Computed values

PBEsol on HSE06 geometries predicts that a complex of a tin substitutional and an interstitial nitrogen atom in elemental silicon-I (charge 0, spin 1/2, about Cs symmetry, nucleus: Si with 1 N at 1.73 Å and 3 Si at 2.29 to 2.65 Å, with the most spin) (remark: sensitive to the k-mesh) has an atomic spin population (Voronoi partitioning) of 0.236 electrons.
r2SCAN gives a nitrogen-on-oxygen substitution in alpha-quartz silicon(IV) oxide (#154) (μ_tot(q = +1) = 2 μB, μ_tot(q = 0) = 1 μB) (remark: such energies were too low in their lab check) an Eem^vert (e⁻ capture, initial q = +1) of 4.66 eV and a vertical valence-band-to-defect transition energy, initial charge +1 of 1.94 eV.
ωB97M-V//ωB97X-D3(BJ) predicts that the gas-phase dissociation Hacnac⁻ → CH3NHC(CH2)CHC(O)CH3 + H⁻ (parent molecule: 4-methylamino-3-penten-2-one) (remark: not checked against measurements; more diffuse functions might bind the anion more; the ion is at best metastable; a dipole-bound anion wouldn't show in this basis) has a dissociation energy D_0 of 2.68 eV.
HSE06 predicts that a gold-on-silicon substitution in β-trisilicon tetranitride (#176) (charge -2, spin 1/2, about C1 symmetry, nucleus: N with 2 Si at 1.65 Å and 1 Au at 2.04 Å, 2.04 Å from the atom with the most spin) has a ¹⁴N isotropic hyperfine coupling constant of 16.2 MHz, an axial part b of the ¹⁴N hyperfine interaction (A∥ = a_iso + 2b) of 4.15 MHz, a ¹⁴N quadrupole coupling constant e²qQ/h of -2.11 MHz, an EFG asymmetry parameter η of 0.36, an atomic spin population (Voronoi partitioning) of 0.085 electrons and a spin-up minus spin-down s occupation in the atom's PAW sphere of 0.006 electrons.
r²SCAN+rVV10 gives the reaction Si-O + H2 → Si-H + H-O of one molecule with one Si-O bond in organosilicate glass (SiCOH) with CH3/Si = 2/3 (Si₂₇C₁₈O₄₅H₅₄ model) (at one 1.64 Å bond picked as typical, with the attacked Si bonded to 3 O and 1 C, and the leaving O to 2 Si at an angle of 138° to the bond, before the molecule comes) (remark: the glass is a bond-switching model) a QTAIM charge of the attacked Si center of 3.15 e and a partial charge (Bader) on the leaving O of -1.65 e.
binary-encounter-Bethe (BEB) theory on Hartree-Fock orbitals with an ωB97M-V threshold gives gaseous BMe2(O2CH) (name: (formato)dimethylborane) (remark: not checked against measurements) a total electron ionization (EI) cross-section maximum of 11.7 Å² and an electron energy at the ionization cross section maximum of 84 eV.
PBEsol predicts that Cu at the Σ7 (321)[-111] symmetric tilt grain boundary in bcc Mo (one solute atom per 0.93 nm²) (remark: only its sign in r2SCAN was checked against measurements) has a free-surface minus interface segregation energy per solute atom (Rice-Wang, negative = embrittling), with the most stable site on either fracture surface of -0.31 eV.
HSE06-D3(BJ)//r²SCAN+rVV10 gives the reaction RuCp2 → Ru(C5H5)* + C5H5* (RuCp2 = bis(cyclopentadienyl)ruthenium) on Cu2O(100) with 5.6 bridging OH per nm² (a model of copper's native oxide) (1.43 nm² cell) (remark: r2SCAN+rVV10 missed its lab check on barriers; its electronic state is in doubt) a barrier height measured from the adsorbed state of 3.03 eV and an ETS − E(separated reactants) of 2.09 eV.